- amorphous InGaZnO4 with a surface OH density of 6.9 nm⁻², surface Zn atom (bonded to 4 O; 2.6 Å below the adsorbate-free surface's top heavy atom) beside the adsorbed product of the step O-ZrCl3* + H2O → O-ZrCl2(OH)* + HCl (earlier: ZrCl4 binds at O-H and loses Cl as HCl), adsorption density 0.86 nm⁻²: r2SCAN+rVV10 (remark: one small patch, and a learned potential made the glass; the surface is metastable, as it has a lower form; the product may have lower forms) minimum Zn–O bond length 1.87 Å, maximum Zn–O bond length 2.02 Å
- process MoOS2(g) + e⁻ → MoOS(g) + S⁺(g) + 2e⁻: B2GP-PLYP-D3(BJ)//ωB97X-D3(BJ) (remark: not checked against measurements) 0 K thermochemical threshold energy 14.84 eV
- HfCl4 adsorbed on amorphous SiO2 with 2.1 OSiMe3 and 2.1 OH per nm², coverage 0.69 per nm², intact: RPA@PBEsol//r2SCAN+rVV10 (remark: not checked against measurements; distant slab atoms move, so it may depend on the cell's size; one small patch, and a learned potential made the glass; the surface is metastable, as it has a lower form) E_ads (negative for stable adsorption) -1.17 eV
- Ge (germanium) (Fd-3m, cubic), O in an interstitial site at the intrinsic (111) stacking fault, q = 0: PBEsol on rescaled r2SCAN geometries (VASP) (remark: not checked against measurements) E_seg at the most favorable fault site, negative for attraction to the fault -0.106 eV
- InF3(01-12), reaction In(C2H5)* + F* + C2H6(g) → In(C2H5)2* + HF(g) at a top In atom (originally bonded to 6 F), 1.17 nm² cell: rev-vdW-DF2//r2SCAN+rVV10 (remark: not checked against measurements; a state may be metastable) ΔE of ligand uptake 1.87 eV
- thermal ALD of Mo on Mo(110) from Mo(C6H6)2, then NH3, then H2, doses: 10 Pa for 2 s then 100 Pa for 10 s then 100 Pa for 10 s, with 5 s purges: a mean-field microkinetic model on optB88-vdW//rev-vdW-DF2 (worse than guessing on published processes) (remark: this model missed its lab check; the model has no sink for the precursor's carbon, so any that stays limits growth; no growth of Mo, with solid MoC favoured; that may be false, as this functional puts deposition too far uphill; not yet steady; a gap in growth may be false, as a full layer can jam in the model) net growth per cycle (GPC) of Mo at 200 °C 0.00 atoms/nm²
- polar orthorhombic (Pca21) Hf0.5Zr0.5O2 with Ca on 3.12% of the cation sites and compensating vacancies on 1.56% of the O sites, (001) film at -3% biaxial strain, one quasi-random Zr16Hf15CaO63 cell, uniform polarization reversal through the tetragonal structure: PBEsol (remark: the same calculation in r2SCAN+rVV10 missed its lab check; real films switch at far lower fields) intrinsic coercive field for forward switching, from the steepest slope of the energy path 10.0 MV/cm, homogeneous-switching coercive field from the path's steepest slope, backward 7.9 MV/cm
- an isolated pair of neutral Ar and Cu atoms, lowest electronic state found, head-on collision, by centre-of-mass energy: scalar-relativistic r2SCAN (remark: not checked against measurements) minimum internuclear distance at a collision energy of 1 eV 1.906 Å, minimum internuclear distance at a collision energy of 3 eV 1.680 Å, minimum internuclear distance at a collision energy of 10 eV 1.430 Å, minimum internuclear distance at a collision energy of 30 eV 1.191 Å, minimum internuclear distance at a collision energy of 100 eV 0.917 Å, minimum internuclear distance at a collision energy of 300 eV 0.700 Å
- polar o-phase (Pca21) Hf0.5Zr0.5O2 (011) film with 8 layers of metal ions and vacuum on both sides, polarization along the c axis, alternating Hf/Zr layers, coverage of 4 H2O per 37 Å² on each surface: r2SCAN+rVV10 (remark: not checked against measurements; some molecules are loosely bound and turn easily; sensitive to the arrangement of H; the k-mesh can miss a band edge) electron affinity χ of the positively poled surface, referenced to the bulk conduction band minimum 0.34 eV, depth of the bulk conduction band minimum below the vacuum level of the negative polar face 2.22 eV
- H at an interstitial site in amorphous In-Zn oxide (In:Zn = 1:1 at. ratio): DD-PBE0 (remark: a learned potential made the glass; leaves out levels buried in the valence band; some of its traps are shallow in r2SCAN, and may ionise in a larger cell) standard deviation over sites of the occupied Kohn-Sham level of H, charge -1 0.19 eV
- an interstitial O2 molecule in amorphous In-Zn oxide (In:Zn = 1:3), at a site beside a void where it rests at charge 0 as a triplet O2 molecule, with O bonded to no metal, and O bonded to no metal: DD-PBE0 (remark: a learned potential made the glass; not checked against measurements, and a related check on crystals missed; one site in one model) charge-state transition level (0/-2) under the CBM 0.64 eV, charge-state transition level (0/-1) under the CBM 0.61 eV, charge-state transition level (-1/-2) under the CBM 0.67 eV
- RuAl(110) (clean surface), surface Al atom (bonded to 6 Ru and 2 Al, and to 2 F of the adsorbate; 0.2 Å above the adsorbate-free surface's top heavy atom) beside reacted SF6 (split into F3S (on Ru), 2 × F (on Al and Ru) and F (on Al)), adsorption density 1.00 nm⁻²: r2SCAN on r2SCAN+rVV10 geometries (remark: other products may be lower) net Bader charge of the aluminum atom in the ground state 2.11 e, final-state partial charge on Al from Bader analysis, including the charge of the core hole 1.21 e
- gas-phase dissociative electron attachment e⁻ + Cu(acac)(C2H4) → Cu(C2H4)⁻ (as loosely held pieces) + acac, acac: acetylacetonato: ωB97M-V//ωB97X-D3(BJ) (remark: not checked against measurements) 0 K thermochemical threshold energy 3.70 eV
- aqueous cleavage of the Si-O bond of Si(OSiH3)(OH)2-OSiH3 (a cluster model of SiO2) by water (helped by NH4⁺), 3 extra explicit H2O, [etchant] = 1 M, associative alternative to the lowest pathway found: r2SCAN-D4/SMD//B3LYP-D4 (remark: this method missed its lab check) ΔG‡ at 25 °C (maximum rise in G from the reactants or any prior minimum) 80.0 kJ mol⁻¹
- 2H-aluminum nitride, As_N, charge +1, spin 1/2, about C3v symmetry, nucleus: Al with 3 N at 1.85 to 1.88 Å and 1 As at 2.27 Å, 2.27 Å from the atom with the most spin, mean of 3 alike: DD-PBE0 on HSE06 geometries (remark: the isotropic part lacks core polarization) ²⁷Al Fermi contact coupling A_iso -10.7 MHz, ²⁷Al dipolar hyperfine coupling b (A_∥ = a_iso + 2b) 1.80 MHz
- gas-phase reaction Si(OEt)4 → Si(OEt)3 + OEt: PBE0-D3(BJ) Si-O bond length to the leaving ligand in the reactant 1.626 Å, Σ(Wiberg-Mayer bond orders) to the leaving ligand 0.77, relaxed force constant of the bond that breaks 489 N/m, Q_Bader(L), L = leaving ligand, reactant geometry -0.82 e, D_e to unrelaxed fragments 519 kJ mol⁻¹
- clean rhodium (111) surface, reaction MoCl5 → MoCl4* + Cl* (dissociative adsorption), 0.99 nm² supercell: r2SCAN+rVV10 (remark: this method missed its lab check on barriers; r2SCAN+rVV10's magnetism here may be an artefact) activation energy from the adsorbed state 0.16 eV, apparent barrier referenced to separated reactants -4.93 eV, barrier for the reverse reaction 0.34 eV
- corundum (alumina), N_O, charge +2, spin 1/2, about C1 symmetry, nucleus: Al with 5 O at 1.75 to 2.08 Å and 1 N at 2.06 Å, 2.06 Å from the atom with the most spin: DD-PBE0 on HSE06 geometries (remark: the isotropic part lacks core polarization) ²⁷Al Fermi contact coupling A_iso -12.4 MHz, ²⁷Al dipolar hyperfine coupling b (A_∥ = a_iso + 2b) 1.82 MHz
- otherwise clean Si0.5Ge0.5(001)(2×1) of an unrelaxed epilayer lattice-locked to silicon, −2.0% biaxial strain, reaction SiHCl2* → SiCl2* + H* (decomposition of an adsorbed fragment; the group's H moves to a surface Si atom that is three or more bonds from its site, and its Si atom bonds to a surface Ge atom that is two bonds from its site) at the two atoms of one dimer (Si-SiHCl2 and Si-H), 2.36 nm² supercell: transition-state theory on rev-vdW-DF2//r2SCAN+rVV10 (remark: r2SCAN+rVV10 missed its lab check on barriers; a lower path may exist; one random arrangement of the alloy; the reference surface relaxed to a lower form) common logarithm of the reaction rate constant over the barrier (s⁻¹) at T = 400 °C -0.2, common logarithm of the reaction rate constant over the barrier (s⁻¹) at T = 600 °C 2.7, common logarithm of the reaction rate constant over the barrier (s⁻¹) at T = 800 °C 4.6, common logarithm of the reaction rate constant over the barrier (s⁻¹) at T = 1000 °C 5.9
- otherwise clean Si(001)-2×1, with one P atom in the nearest like top site that isn't bonded to the site, reaction H* + H* → H2(g) (recombinative desorption) at the two atoms of one dimer (Si-H and Si-H), 2.36 nm² cell: transition-state theory on r2SCAN+rVV10 (remark: this method missed its lab check on barriers) common logarithm of the reaction rate constant over the barrier (s⁻¹) at T = 400 °C -5.3, common logarithm of the reaction rate constant over the barrier (s⁻¹) at T = 600 °C -1.0, common logarithm of the reaction rate constant over the barrier (s⁻¹) at T = 800 °C 1.7, common logarithm of the reaction rate constant over the barrier (s⁻¹) at T = 1000 °C 3.6
- R3m-phase InGaZnO4 doped on the Ga site at Ge/(Ge + Ga) = 11.1 at.% (1.4×10²¹ Ge atoms/cm³), Ga and Zn on separate crystal planes, periodically arranged neutral dopants, cell fixed to the undoped r2SCAN one, spin-orbit interaction omitted: TASK on r2SCAN geometries (remark: the same calculation in HSE06 missed its lab check) Fermi energy E_F above the valence-band maximum (VBM) 3.798 eV, blue shift of the absorption edge 1.142 eV, electron conductivity effective mass 0.471 m0, plasma energy E_p without background dielectric screening 2.00 eV
- an isolated pair of neutral P and Lu atoms, lowest electronic state found, relative to the separate atoms: scalar-relativistic ωB97M-V (remark: not checked against measurements) E_int at R = 0.6 Å 818.2 eV, E_int at R = 0.7 Å 480.1 eV, E_int at R = 0.8 Å 297.8 eV, E_int at R = 0.9 Å 189.0 eV, E_int at R = 1 Å 120.2 eV, E_int at R = 1.1 Å 76.24 eV
- amorphous phase of In-Ga-Zn-O with 1:3:2 cation stoichiometry, Ga atom (bonded to 4 O; 3.12 Å from the defect) at an O vacancy holding one H (charge +1; as H on metal; the missing O was bonded to 1 In and 2 Ga; nearest metals Ga at 1.8 Å, In at 2.1 Å, Ga at 2.8 Å, Ga at 3.2 Å and Ga at 3.2 Å): r2SCAN (remark: not checked against measurements; a learned potential made the glass; without the cell's charged background, about 0.2 eV higher per unit of positive charge; with the core hole its sign may differ) initial-state Ga 1s core-level binding energy shift relative to the Ga average in the defect-free film 0.17 eV, initial-state gallium 1s core-electron binding energy minus that of the same atom without the defect -0.04 eV
- I in place of one Al atom in the top plane of the Al/Ni-terminated NiAl(110) surface, I relaxes off the site: RPBE on rescaled rev-vdW-DF2 geometries (remark: the same calculation in rev-vdW-DF2 missed its lab check on pure metals; metastable, as the impurity lies lower away from the site) I_Al defect formation energy with chemical potentials fixed by gas-phase HI minus ½ H2 for I and the elemental solid for Al 0.91 eV, E_seg (vs. equivalent site 4.2 Å deep, negative when this site is preferred) -4.07 eV
- Co (cobalt) (P6_3/mmc, hexagonal), germanium on the cobalt site at the prism-plane a-type edge dislocation, b = 1/3⟨11-20⟩, line direction [0001], slip plane (1-100), one defect per 8.2 Å of dislocation line: RPBE (remark: the same calculation in r2SCAN missed its lab check in other metals) binding energy to the dislocation (positive = attractive) 0.33 eV
- polar orthorhombic (Pca21) HfO2 with Ce on 6.25% of the cation sites, with the dopants filling adjacent cation planes in turn, normal to the polar phase's c axis, stress-free, Hf30Ce2O64 cell, single domain, axis 1 the long one and 3 along the polarization as counted from fluorite: HSE06 (remark: not checked against measurements) second-order elastic constant C11 365 GPa, second-order elastic constant C22 416 GPa, second-order elastic constant C33 406 GPa, second-order elastic constant C23 136 GPa, second-order elastic constant C13 106 GPa, second-order elastic constant C12 144 GPa
- the reaction CH2NC(CH3)NC* + O* → CHNC(CH3)NC* + OH* on Ni(111): rev-vdW-DF2 (remark: not checked against measurements) ΔE of reaction with adsorbates at infinite separation 0.04 eV
- the gas-phase dissociation Mo(cod)(CO)3 → Mo(CO)3 + cod, cod: 1,5-cyclooctadiene: ωB97M-V//ωB97X-D3(BJ) (remark: not checked against measurements) bond dissociation energy at 0 K 2.30 eV
- the gas-phase reaction OsCp2 + HF → OsCpF + CpH: transition-state theory on r2SCAN-D4//PBE0-D3(BJ) (remark: not checked against measurements; the saddle lies below the separated products; the barrier from the reactants' complex may be much higher) lg(k′/s⁻¹) at 200 °C and 100 Pa coreactant partial pressure, pseudo-first-order -15.0, lg(k′/s⁻¹) at 300 °C and 100 Pa coreactant partial pressure, pseudo-first-order -10.8, lg(k′/s⁻¹) at 400 °C and 100 Pa coreactant partial pressure, pseudo-first-order -8.4
- EtCOOH adsorbed on a free monolayer of MoS2, molecular adsorbate, areal density 0.72 nm⁻²: HSE06-D3//r2SCAN+rVV10 (remark: not checked against measurements) E_ads (negative for stable adsorption) -0.48 eV
- amorphous phase of In-Ga-Zn-O with 5:1:6 cation stoichiometry, O atom (bonded to 1 In and 3 Zn; 2.72 Å from the defect) at an O vacancy holding two H (charge 0; as two H on metals; the missing O was bonded to 1 In and 3 Zn; nearest metals Zn at 1.9 Å, Zn at 1.9 Å, In at 2.1 Å, Zn at 2.2 Å and In at 3.6 Å): r2SCAN (remark: such values missed their lab check; a learned potential made the glass) ¹⁷O quadrupolar coupling constant C_Q -3.60 MHz, quadrupole asymmetry parameter η 0.86
- m-hafnium oxide, Vac_O–Vac_Hf center, charge -1, spin 1/2, on the O site with 3 Hf at a mean 2.08 Å, about C1 symmetry, nucleus: Hf with 7 O at 2.05 to 2.23 Å, 2.19 Å from the atom with the most spin: HSE06 (remark: this charge is never the stable one) ∫(ρ↑ − ρ↓) dV over the atom's Voronoi cell -0.011 electrons, s-orbital spin population in the atom's PAW sphere -0.001 electrons, p contribution to the site's PAW-sphere spin magnetisation -0.001 electrons, d-projected spin magnetization within the atom's PAW sphere -0.011 electrons